First-principles data

Calculations on WMo₃Se₆Te₂ (Cm) with rVV10 yield a calculated widest gap near the Fermi level of 0.665 eV and a calculated gap between filled and empty levels of 0.665 eV.

Calculations on TlSnCl₃ (R3c) with DFT-HSE06 yield a calculated widest gap near the Fermi level of 4.050 eV and a calculated gap between filled and empty levels of 4.050 eV.

With DFT-HSE06, we obtain for the point defect Cd(Li) in KLiSO₄ (P31c) (sublattice concentration 1/6) a calculated widest gap near the Fermi level of 3.305 eV, a calculated gap between filled and empty levels of 1.705 eV, a net spin moment of the cell of 1 μB and a largest spin moment on one atom of 0.203 μB.

Calculations on the neutral point defect V(Ag) (site 2 of 2) in AgSAsO (P2₁) (32-atom host supercell) with DFT-HSE06 yield a calculated widest gap near the Fermi level of 2.437 eV and a calculated gap between filled and empty levels of 0.000 eV.

With DFT-r2SCAN, we obtain for the neutral point defect Hᵢ in ZrVO₄ (P2/c) (24-atom host supercell) a calculated widest gap near the Fermi level of 1.560 eV and a calculated gap between filled and empty levels of 0.100 eV.

Calculations on PbBrI (Pnma) with PBE0-1/3 yield a calculated widest gap near the Fermi level of 4.724 eV and a calculated gap between filled and empty levels of 4.724 eV.

Calculations on a neutral Se-on-Pb antisite in a sheet of PbSnSe2 (36-atom cell) with DFT-HSE06 yield a calculated widest gap near the Fermi level of 1.219 eV and a calculated gap between filled and empty levels of 1.219 eV.

Calculations on the neutral point defect Te(S) (site 1 of 3) in Ga₄TeS₃ (P3m1) (32-atom host supercell) with DSH yield a calculated widest gap near the Fermi level of 1.339 eV and a calculated gap between filled and empty levels of 1.339 eV.

Calculations on the point defect Ga(B) in KBPO₄F (Cc) (sublattice concentration 1/6) with DFT-PBEsol (remark: doubtful: the cell isn't fully relaxed) yield a calculated widest gap near the Fermi level of 5.369 eV and a calculated gap between filled and empty levels of 5.369 eV.

With DFT-HSE06, we obtain for Pt substituting for Mg in MgAl2O4 (Cmcm) (1 in 6) a calculated widest gap near the Fermi level of 3.888 eV and a calculated gap between filled and empty levels of 3.888 eV.

Calculations on the neutral point defect Ag(Te) in Rb₂Ag₂SeTe (P-6m2) (24-atom host supercell) with DFT-r2SCAN (remark: doubtful) yield a calculated widest gap near the Fermi level of 0.874 eV.

With DSH, we obtain for Y2Sc3In2N7 (R3m) a calculated widest gap near the Fermi level of 1.929 eV and a calculated gap between filled and empty levels of 1.929 eV.